First-principles data

Task: estimate the DFT (r2SCAN) result for Ca₂Cu₂Te₃ in C2/m.
Answer: net magnetization 0.00 μ_B/atom